Calculated properties

sodium iodide NaI in Fm-3m, cubic, uniaxial strain ∥ [111]: -4.5%
functional: PBE+D3
directionally averaged hole effective mass (harmonic mean): 0.723 m_e
strain energy: 3.851 meV atom⁻¹
σ_uniaxial (tensile > 0): -0.807 GPa

SnSi4C5 in R3m, rhombohedral, under biaxial strain of +3.6% in the (11-20) plane, other dimensions fixed
functional: GFN1-xTB (tight binding)
directionally averaged hole effective mass (harmonic mean): 1.114 m_e
strain energy: 42.59 meV atom⁻¹
mean in-plane stress (negative in compression): 15.03 GPa

zinc tin oxide ZnSnO3 in R3c, rhombohedral, biaxially strained by +3% in the (0001) plane
functional: GGA-PBE
remark: doubtful
directionally averaged hole effective mass (harmonic mean): 2.824 m_e

ZnSnO2 in P4/nmm
functional: SCAN
directionally averaged hole effective mass (harmonic mean): 0.659 m_e

Sr2MnSnO6 in I4/m
functional: GGA-PBE
remark: doubtful
directionally averaged hole effective mass (harmonic mean): 2.820 m_e

potassium lithium bismuth oxide KLiBi2O6 in R3, rhombohedral
functional: GGA-PBE
remark: doubtful
directionally averaged hole effective mass (harmonic mean): 3.140 m_e

barium lead tin oxide BaPbSn2O6 in Amm2, orthorhombic
functional: LAK
remark: doubtful
directionally averaged hole effective mass (harmonic mean): 1.481 m_e

SnSi3O8 in C2/m, monoclinic, under biaxial strain of -3% in the (010) plane, other dimensions fixed
functional: GGA-PBE
directionally averaged hole effective mass (harmonic mean): 1.291 m_e
strain energy: 29.70 meV atom⁻¹
mean in-plane stress (negative in compression): -18.48 GPa

indium scandium oxide InScO3 in P3m1, trigonal, under biaxial strain of +2.4% in the (11-20) plane, other dimensions fixed
functional: GGA-PBEsol
remark: doubtful
directionally averaged hole effective mass (harmonic mean): 1.271 m_e

TiK2Cl4Br2 in Imm2, orthorhombic
functional: GGA-PBEsol
remark: doubtful
directionally averaged hole effective mass (harmonic mean): 0.900 m_e

scandium lithium zirconium oxide ScLiZr2O6 in I-42m, tetragonal
functional: GGA-PBEsol
directionally averaged hole effective mass (harmonic mean): 1.259 m_e

GeSi4C5 in P3m1, trigonal, in the SnSi4C5 lattice
functional: GGA-PBE
directionally averaged hole effective mass (harmonic mean): 0.517 m_e

lead hafnium zirconium oxide Pb2HfZrO6 in P4/mmm, tetragonal
functional: r²SCAN+rVV10
remark: doubtful
directionally averaged hole effective mass (harmonic mean): 0.497 m_e

Ge3HfO8 in Immm, orthorhombic, uniaxial strain ∥ [010]: +0.75%
functional: GLLB-SC
directionally averaged hole effective mass (harmonic mean): 1.618 m_e

ZrSn2S6 in C2/m, -2.25% biaxial strain in the (001) plane, other dimensions held
functional: r²SCAN+D3(BJ)
directionally averaged hole effective mass (harmonic mean): 0.693 m_e
strain energy: 12.86 meV atom⁻¹
mean in-plane stress (negative in compression): -4.061 GPa

sodium indium telluride NaInTe2 in I4/mcm, tetragonal, at 1 gigapascals
functional: GLLB-SC
directionally averaged hole effective mass (harmonic mean): 0.528 m_e

W3MoS8 in P-6m2, +2.4% biaxial strain in the (0001) plane, other dimensions held
functional: GFN1-xTB (tight binding)
directionally averaged hole effective mass (harmonic mean): 0.664 m_e
strain energy: 13.62 meV atom⁻¹
mean in-plane stress (negative in compression): 5.078 GPa

potassium zinc phosphide K4ZnP2 in C2221, orthorhombic
functional: GGA-PBEsol
remark: doubtful
directionally averaged hole effective mass (harmonic mean): 4.935 m_e

CsCNS in Pnma, orthorhombic, under biaxial strain of +1% in the (001) plane, other dimensions fixed
functional: GGA-PBEsol
remark: doubtful
directionally averaged hole effective mass (harmonic mean): 5.228 m_e

magnesium oxide MgO
functional: PBE+D3(BJ)
directionally averaged hole effective mass (harmonic mean): 0.859 m_e

copper indium aluminum oxide Cu2InAlO4 in C2/m, monoclinic, biaxially strained by +0.5% in the (001) plane
functional: r2SCAN meta-GGA
remark: doubtful
directionally averaged hole effective mass (harmonic mean): 2.890 m_e

calcium iodide CaI2 in Pnnm, orthorhombic
functional: PBEsol+D3(BJ)
directionally averaged hole effective mass (harmonic mean): 0.609 m_e

CdLi2SiO4 in C2221, orthorhombic
functional: SCAN
remark: doubtful
directionally averaged hole effective mass (harmonic mean): 2.598 m_e

InScSi2O7 in C2, monoclinic, biaxially strained by -2% in the (010) plane
functional: GGA-PBEsol
directionally averaged hole effective mass (harmonic mean): 2.220 m_e
strain energy: 7.717 meV atom⁻¹
mean in-plane stress (negative in compression): -4.999 GPa

α-cristobalite SiO2, uniaxial strain ∥ [110]: -1%
functional: GGA-PBE
directionally averaged hole effective mass (harmonic mean): 1.977 m_e

SnGe4SeTe4 in Cm, monoclinic, biaxially strained by -1% in the (100) plane
functional: rVV10
directionally averaged hole effective mass (harmonic mean): 0.223 m_e
strain energy: 0.909 meV atom⁻¹
mean in-plane stress (negative in compression): -0.522 GPa

BiCuOCl2 in Cmcm, orthorhombic
functional: r²SCAN+D3(BJ)
remark: doubtful
directionally averaged hole effective mass (harmonic mean): 2.342 m_e

InGaAl2N4 in Pm
functional: GGA-PBEsol
directionally averaged hole effective mass (harmonic mean): 0.550 m_e

barium lead titanium oxide BaPbTi2O6 in P4/mmm, tetragonal
functional: r²SCAN+rVV10
remark: doubtful
directionally averaged hole effective mass (harmonic mean): 1.067 m_e

Ba3B2As4 in P212121, orthorhombic, at 4 gigapascals
functional: GGA-PBEsol
directionally averaged hole effective mass (harmonic mean): 1.683 m_e

monoclinic SnK2Br6
functional: r2SCAN meta-GGA
remark: doubtful
directionally averaged hole effective mass (harmonic mean): 4.039 m_e

wurtzite CdSe in P63mc, at 2 GPa
functional: DFT-LDA
directionally averaged hole effective mass (harmonic mean): 0.142 m_e
expt.: CdSe (P63mc) at ambient pressure: hole mass 0.6 m_e